Crystal & Space group & Case & Functional & Remark & Result \\
\hline
cubic Sn$_2$Pd & No. 225 & - & DFT (LDA) & - & frequency of the lowest Γ-point optical mode (negative values denote imaginary frequencies) 135.5 cm⁻¹ \\
orthorhombic CrVZr$_2$Ge$_2$ & No. 71 & - & r2SCAN+SOC & doubtful & D(E) averaged from about 0.4 eV below to about 0.4 eV above E$_F$ 0.434 states/eV per atom; largest on-site spin moment 2.873 μ_B; maximum absolute m$_{orb}$ over all atomic sites 0.027 μ_B \\
cubic BiCaAu & No. 216 & - & RPA@r2SCAN & - & heat of formation -0.73 eV atom⁻¹ \\
hcp iridium & - & - & TPSS & - & D(E) averaged from about 0.2 eV below to about 0.2 eV above E$_F$ 1.187 states/eV per atom \\
hexagonal CdCuLu & No. 194 & - & DFT-PBEsol & without LO-TO splitting & maximum zone-center phonon frequency (no LO-TO splitting) 182 cm⁻¹ \\
tetragonal AlZrC$_2$ & No. 123 & - & DFT-PBEsol & - & θ$_D$ from the mean sound velocity 669.3 K \\
orthorhombic Ga$_3$In$_2$Sb$_2$As$_3$ & No. 44 & - & DFT-PBEsol & - & isotropic shear modulus μ (Hill approximation) 29.10 GPa; modulus of elasticity (Hill average) 74.27 GPa; Poisson's ratio from the Hill-averaged bulk and shear moduli 0.276; empirically predicted hardness H$_V$ 4.394 GPa; longitudinal wave speed c$_L$ in a polycrystal 4.119 km s⁻¹; v$_t$ (polycrystal) 2.290 km s⁻¹ \\
trigonal CuCo$_2$Nb$_3$ & No. 164 & - & DFT-PBEsol & - & D(E) averaged from about 0.2 eV below to about 0.2 eV above E$_F$ 0.835 states/eV per atom \\
tetragonal PtFeCaSi$_2$ & No. 119 & - & DFT-PBEsol & - & second-order elastic constant C$_{33}$ 223.0 GPa; second-order elastic constant C$_{44}$ 83.25 GPa; Poisson's ratio from the Hill-averaged bulk and shear moduli 0.241; longitudinal wave speed c$_L$ in a polycrystal 5.813 km s⁻¹; v$_t$ (polycrystal) 3.396 km s⁻¹; θ$_D$ from the mean sound velocity 446.9 K \\
monoclinic In$_2$Ag$_3$Cu & No. 10 & - & DFT-PBEsol & doubtful: it relaxed to a cell whose proportions differ from the given one's by over 8% & frequency of the lowest Γ-point optical mode (negative values denote imaginary frequencies) 61.90 cm⁻¹; λ$_e$-ph 0.387; average distance an electron travels between collisions at room temperature 13.42 nm \\
orthorhombic PtRhRuNb & No. 47 & - & hybrid DFT (HSE06) & - & D(E) averaged from about 0.2 eV below to about 0.2 eV above E$_F$ 0.309 states/eV per atom; avg. Fermi velocity v$_F$ 7.468 10⁵ m/s \\
cubic NiLaSb & No. 216 & - & WC & - & effective mass of electrons 0.55 m_0 \\
tetragonal BiBaLi & No. 129 & - & DFT-PBEsol & - & heat of formation -0.89 eV atom⁻¹ \\
rhombohedral PdSr & No. 166 & - & DFT-PBEsol & - & volume 32.8 Å3/atom \\
cubic AuCs$_2$Br & No. 225 & - & DFT (r2SCAN) & - & orientationally averaged effective hole mass (harmonic average) 1.604 m_0; isotropic shear modulus μ (Hill approximation) 8.96 GPa; modulus of elasticity (Hill average) 22.25 GPa; second-order elastic constant C$_{11}$ 27.17 GPa; second-order elastic constant C$_{12}$ 7.97 GPa \\
trigonal AlW$_2$RuN$_4$ & No. 156 & - & DFT (r2SCAN) & - & heat of formation -0.33 eV atom⁻¹ \\
MoB3 & R-3m & - & vdW-DF3-opt2 & - & heat of formation -0.32 eV atom⁻¹ \\
rhombohedral SnGe$_5$C$_2$ & No. 160 & biaxial ε$_∥$ = +1.5%, (0001) plane & DFT (r2SCAN) & - & frequency of the lowest Γ-point optical mode (negative values denote imaginary frequencies) 52.19 cm⁻¹ \\
rhombohedral Cd$_2$Mg$_2$KAs$_3$ & No. 166 & - & hybrid DFT (HSE06) & doubtful: it includes the strain energy of another functional's geometry & heat of formation -0.56 eV atom⁻¹ \\
Pt3TeS3Se2 & Cm & - & HSE06+D3(BJ) & - & heat of formation -0.48 eV atom⁻¹ \\
orthorhombic Cd$_4$SSe$_2$Te & No. 25 & - & HISS & - & effective mass of electrons 0.13 m_0 \\
rhombohedral Zn$_2$SSe & No. 160 & - & PET-MAD-S 1.6 (machine-learned potential) & - & average κ$_L$ at room temperature 18.64 W/(m K); phonon thermal conductivity κ$_{ph}$ in the plane normal to c at room temperature 18.51 W/(m K); phonon thermal conductivity along the c-axis at room temperature 18.90 W/(m K); κ$_l$,avg (300 K, no isotope scattering) 19.59 W/(m K) \\
orthorhombic NiNb$_5$ & No. 65 & under 20 GPa pressure & r2SCAN+rVV10 & - & theoretical bandgap 0.00 eV \\
triclinic Ga$_2$ZnSe$_3$Te & No. 1 & - & DFT (LDA) & - & heat of formation -0.55 eV atom⁻¹ \\